DFT (r2SCAN) gives AsB (F-43m, no. 216) (tensile axis ∥ [100], all other σ_ij = 0) a strain energy at 1% tensile strain of 1.1 meV atom⁻¹, a strain energy at 2.5% tensile strain of 7.0 meV atom⁻¹, a strain energy at 5% tensile strain of 27.8 meV atom⁻¹, a strain energy at 7.5% tensile strain of 61.9 meV atom⁻¹, a strain energy at 10% tensile strain of 108.7 meV atom⁻¹ and a strain energy at 12.5% tensile strain of 167.3 meV atom⁻¹.
DFT (r2SCAN) gives CSi (P63mc, no. 186) (4H, tensile loading ∥ [0001], uniaxial stress state) a strain energy at 15% tensile strain of 300.9 meV atom⁻¹, a strain energy at 16.2% tensile strain of 339.4 meV atom⁻¹ and a strain energy at 17.5% tensile strain of 376.9 meV atom⁻¹.
DFT (r2SCAN) gives Al2O3 (aluminum oxide) (R-3c, no. 167) (corundum phase, under uniaxial tensile stress in the [10-1-1] direction) a strain energy at 11.2% tensile strain of 83.0 meV atom⁻¹ and a strain energy at 12.5% tensile strain of 95.5 meV atom⁻¹.
DFT (r2SCAN) gives GaAs (gallium arsenide) (F-43m, no. 216) (compressed along the [110] axis, cell otherwise free to relax) (remark: past the first instability in r2SCAN) a strain energy at 16% compressive strain of 301.4 meV atom⁻¹, a strain energy at 16.6% compressive strain of 327.4 meV atom⁻¹ and a strain energy at 18% compressive strain of 383.3 meV atom⁻¹.
DFT (r2SCAN) predicts that AlAs (aluminum arsenide) (F-43m, no. 216) (under (111)[1-10] shear, all other stress components relaxed) has an E_strain at shear strain γ = 21% of 105.2 meV atom⁻¹, an E_strain at shear strain γ = 24.5% of 139.1 meV atom⁻¹, an E_strain at shear strain γ = 28% of 176.2 meV atom⁻¹, an E_strain at shear strain γ = 31.5% of 215.3 meV atom⁻¹, an E_strain at shear strain γ = 35% of 255.4 meV atom⁻¹ and an E_strain at shear strain γ = 38.5% of 294.7 meV atom⁻¹.
DFT (r2SCAN) gives O2Si (P3121, no. 152) (alpha-quartz form, pure shear stress on (01-11) along [2-1-10], cell otherwise relaxed) (remark: the indices depend on the axes' setting, which may be turned 180° about c from the usual one) an E_strain at shear strain γ = 1.4% of 0.2 meV atom⁻¹, an E_strain at shear strain γ = 3.5% of 1.4 meV atom⁻¹, an E_strain at shear strain γ = 7% of 5.7 meV atom⁻¹, an E_strain at shear strain γ = 10.5% of 13.6 meV atom⁻¹, an E_strain at shear strain γ = 14% of 25.8 meV atom⁻¹ and an E_strain at shear strain γ = 17.5% of 43.8 meV atom⁻¹.
DFT (r2SCAN) predicts that an ordered alloy with Si on 1 of 2 Ge sites in Ge (Fd-3m, no. 227) (charge-neutral GeSi cell with F-43m symmetry, sheared on the (111) plane in the [11-2] direction, remaining stresses relaxed to zero) has an E_strain at shear strain γ = 1.4% of 0.7 meV atom⁻¹, an E_strain at shear strain γ = 3.5% of 4.4 meV atom⁻¹, an E_strain at shear strain γ = 7% of 17.0 meV atom⁻¹, an E_strain at shear strain γ = 10.5% of 36.8 meV atom⁻¹, an E_strain at shear strain γ = 14% of 62.6 meV atom⁻¹ and an E_strain at shear strain γ = 17.5% of 93.1 meV atom⁻¹.
DFT (r2SCAN) predicts that an ordered alloy with Sc on 1 of 2 Ga sites in GaN (P63mc) (wurtzite structure, neutral GaScN2 cell of symmetry P3m1, Sc fills whole (0001) planes, in shear on (10-10) along [-12-10], other stresses relaxed) has an E_strain at shear strain γ = 21% of 96.0 meV atom⁻¹ and an E_strain at shear strain γ = 24.5% of 117.2 meV atom⁻¹.